DFT results

When H$_{i}$ in yttrium rhodium arsenide (YRh$_6$As$_4$) (P-6m2) is calculated with r²SCAN, the single-atom hydrogen binding energy in the host is -0.70 eV, the volume change on inserting one H atom is 7.1 Å^3 and the change in total magnetic moment of the cell on adding one H atom is 0.00 μ_B. When tantalum nitride (Ta$_2$N$_3$) (P6$_3$/mmc) is calculated with r²SCAN, the E$_{form}$ is -0.74 eV/atom. We ran r²SCAN on intermetallic Ni$_5$Sn (C2/m) and found that its volume is 11.9 Å³ per atom. When ordered MgSe$_{0.5}$S$_{0.5}$ (Pnma) (gap: HSE06, wavelength: 589, thickness: 500) is calculated with r²SCAN with independent particles and HSE06's gap, where absorption reaches 1 per μm, the absorption onset (α = 1 μm⁻¹) is 3.77 eV. When the (001) surface of Zn2P2S6 (P-1) is calculated with r²SCAN, the ionization energy is 6.63 eV. When titanium manganese iron silicide (TiMnFe$_4$Si$_2$) (R-3m) is calculated with r²SCAN, the E$_{form}$ is -0.34 eV/atom. When Y2ThRu (Pnma) is calculated with r²SCAN, the E$_{form}$ is -0.36 eV/atom. When cesium scandium telluride (CsSc$_8$Te$_{10}$) (P-3) is calculated with r²SCAN, the volume is 29.1 Å³ per atom. When Ti3Re23Si3 (Cm) is calculated with r²SCAN (remark: with spin-orbit coupling), the E$_{hull}$ (compound itself excluded from the hull) is 41 meV atom⁻¹. When CsBeSiH$_5$ (P2$_1$/c) is calculated with G0W0@r²SCAN (with r²SCAN's spin-orbit coupling added), the calculated G0W0+SOC direct band gap is 6.08 eV and the calculated G₀W₀+SOC gap difference E$_g$(direct) − E$_g$(fundamental) is 0.12 eV. We ran r²SCAN on Va$_{O}^{×}$ in KBa$_3$Sr$_2$Mn$_6$O$_{18}$ (P6$_3$/mcm) and found that its net moment change per monovacancy (ΔM$_{vac}$) is 0.00 μ_B. When the (10-10) surface of Al5C3N (P63mc) is calculated with r²SCAN, the ionization energy is 4.14 eV. We ran r²SCAN+rVV10 on KHf12B16Bi7 (Pm) and found that its magnetic moment per atom is 0.00 μB per atom. We ran r²SCAN on cobalt(II) pyrovanadate (P-1) and found that its elastic shear modulus is 39 GPa and its modulus of elasticity in tension is 101 GPa. We ran r²SCAN on Zr$_8$C$_5$O$_4$ (P2$_1$/m) and found that its E$_{form}$ is -1.92 eV/atom. When intermetallic Mo$_2$Zn$_3$Ga (P4$_1$32) is calculated with r²SCAN, the density is 9.15 g/cm^3, the E$_{hull}$ (compound itself excluded from the hull) is 87 meV atom⁻¹, the cohesive energy per atom is 3.13 eV/atom and the DOS at the Fermi level is 0.29 per eV per atom.